Q: What does vdW-DF2 give for Hf₂ZrScNb₄ (No. 35) (2/2 SL)?
A: The electronic density of states near the Fermi level (within about 0.4 eV) is 1.641 states/eV per atom.

Task: estimate the BEEF-vdW result for Sr₂Ca₂NiCo₃ (No. 25) (1/1 SL).
Answer: electronic density of states near the Fermi level (within about 0.4 eV) 0.979 states/eV per atom, spin polarization near the Fermi level -46.27 % and maximum spin magnetic moment on a single atom 1.029 Bohr magnetons

Task: estimate the PBEsol result for Mg₂Pt₂AlGa (No. 164) (2/2 SL).
Answer: electronic density of states near the Fermi level (within about 0.4 eV) 0.314 states/eV per atom

Task: estimate the r²SCAN result for Ni₂TeSe₃S₃ (No. 157) (1/1 SL).
Answer: electronic density of states near the Fermi level (within about 0.4 eV) 0.513 states/eV per atom

Q: What does r²SCAN give for Ca₂AgMg (No. 11)?
A: The electronic density of states near the Fermi level (within about 0.4 eV) is 0.713 states/eV per atom.

Q: What does r²SCAN give for Ag2AuSn (P3m1)?
A: The electronic density of states near the Fermi level (within about 0.4 eV) is 0.308 states/eV per atom.

Q: What does PBEsol+SOC give for AuAg₂S₂ (No. 139)?
A: The electronic density of states near the Fermi level (within about 0.4 eV) is 0.207 states/eV per atom.

Q: What does vdW-DF-cx give for CaLaTeSe (No. 123) (1/1 SL)?
A: The electronic density of states near the Fermi level (within about 0.4 eV) is 0.375 states/eV per atom.

Task: estimate the PBEsol result for Y₂CrFeIn (No. 47) (1/1 SL).
Answer: electronic density of states near the Fermi level (within about 0.4 eV) 0.973 states/eV per atom, isotropic shear modulus μ (Hill approximation) 39.05 GPa, polycrystalline Young's modulus (Hill) 101.6 GPa, Hill-averaged Poisson ratio 0.301, longitudinal acoustic velocity (polycrystalline average) 4.593 km/s and polycrystalline shear wave velocity 2.452 km/s

Q: What does r²SCAN give for Ni₄AlGaSi₂Ge₄ (No. 1) (1/1 SL)?
A: The electronic density of states near the Fermi level (within about 0.4 eV) is 0.230 states/eV per atom.

Task: estimate the PBEsol result for ordered NiZr₀.₅Ti₀.₅ (No. 6) (3/3 SL).
Answer: electronic density of states near the Fermi level (within about 0.4 eV) 0.866 states/eV per atom

Q: What does HISS give for MgHfZrIn (No. 51) (1/1 SL)?
A: The electronic density of states near the Fermi level (within about 0.4 eV) is 0.637 states/eV per atom.

Q: What does BEEF-vdW give for In₂Au₄BiSb (No. 38) (1/1 SL)?
A: The electronic density of states near the Fermi level (within about 0.4 eV) is 0.404 states/eV per atom.

Q: What does PBEsol+SOC give for CoAgPtNiAl4 (Pmmm) (1 + 1 superlattice)?
A: The electronic density of states near the Fermi level (within about 0.4 eV) is 0.440 states/eV per atom, the maximum spin magnetic moment on a single atom is 0.348 Bohr magnetons and the magnitude of the largest atomic orbital magnetic moment is 0.021 Bohr magnetons.

Task: estimate the HSE06 result for TaIr₅ (No. 12).
Answer: electronic density of states near the Fermi level (within about 0.4 eV) 0.597 states/eV per atom

Q: What does r2SCAN+SOC give for HfZrNb₄N₂ (No. 11) (2/2 SL)?
A: The electronic density of states near the Fermi level (within about 0.4 eV) is 0.756 states/eV per atom.

Task: estimate the PBEsol+SOC result for Ti₂Si (No. 140).
Answer: electronic density of states near the Fermi level (within about 0.4 eV) 0.661 states/eV per atom

Task: estimate the PBEsol result for Cu₃Sn (No. 194).
Answer: electronic density of states near the Fermi level (within about 0.4 eV) 0.280 states/eV per atom

Q: What does LAK give for Pd₆SnPb (No. 225) (1/1 SL) (remark: doubtful: the k-mesh, or the interpolation on it, may be too coarse)?
A: The electronic density of states near the Fermi level (within about 0.4 eV) is 0.374 states/eV per atom.

Q: What does PBEsol give for NbMnFe (No. 74)?
A: The electronic density of states near the Fermi level (within about 0.4 eV) is 1.416 states/eV per atom.

Task: estimate the PBEsol result for Hf₄ZnSn (No. 123) (1/1 SL).
Answer: electronic density of states near the Fermi level (within about 0.4 eV) 0.672 states/eV per atom, isotropic shear modulus μ (Hill approximation) 42.96 GPa, polycrystalline Young's modulus (Hill) 114.3 GPa, Hill-averaged Poisson ratio 0.330, longitudinal acoustic velocity (polycrystalline average) 3.723 km/s and polycrystalline shear wave velocity 1.875 km/s

Q: What does HSE12s+SOC give for LaRu2AsSi (I4mm)?
A: The electronic density of states near the Fermi level (within about 0.4 eV) is 0.331 states/eV per atom.

Q: What does mTASK give for Pt₂Rh₂CuAl₃ (No. 47) (1/1 SL)?
A: The electronic density of states near the Fermi level (within about 0.4 eV) is 0.243 states/eV per atom.

Q: What does WC give for Ca2HfTiSb4 (P2/m) (1 + 1 superlattice)?
A: The electronic density of states near the Fermi level (within about 0.4 eV) is 0.418 states/eV per atom.

Task: estimate the r²SCAN result for TaTeSe₃ (No. 40).
Answer: electronic density of states near the Fermi level (within about 0.4 eV) 0.295 states/eV per atom

Q: What does LDA (VWN) give for CoNiFeCu (No. 25) (1/1 SL)?
A: The electronic density of states near the Fermi level (within about 0.4 eV) is 0.957 states/eV per atom, the spin polarization near the Fermi level is -42.23 % and the maximum spin magnetic moment on a single atom is 2.454 Bohr magnetons.

Task: estimate the r²SCAN result for CaCoAuSiGe (No. 44) (1/1 SL).
Answer: electronic density of states near the Fermi level (within about 0.4 eV) 0.409 states/eV per atom, spin polarization near the Fermi level -9.39 % and maximum spin magnetic moment on a single atom 1.519 Bohr magnetons

Task: estimate the r2SCAN+rVV10 result for TiMoS₂TeSe (No. 156) (2/2 SL).
Answer: electronic density of states near the Fermi level (within about 0.4 eV) 0.358 states/eV per atom

Q: What does rVV10 give for ZrMoSe₄ (No. 8)?
A: The electronic density of states near the Fermi level (within about 0.4 eV) is 0.631 states/eV per atom.

Q: What does vdW-DF-cx give for HfZrTeSe (No. 6) (1/1 SL)?
A: The electronic density of states near the Fermi level (within about 0.4 eV) is 0.397 states/eV per atom.

Q: What does HSE03 give for MnCuCo4Sn2 (P4/mmm) (2 + 2 superlattice) (remark: doubtful: it relaxed to a cell whose proportions differ from the given one's by over 8%)?
A: The electronic density of states near the Fermi level (within about 0.4 eV) is 0.343 states/eV per atom, the spin polarization near the Fermi level is -29.13 % and the maximum spin magnetic moment on a single atom is 4.048 Bohr magnetons.

Task: estimate the TM result for MoPt (Pmma).
Answer: electronic density of states near the Fermi level (within about 0.4 eV) 0.674 states/eV per atom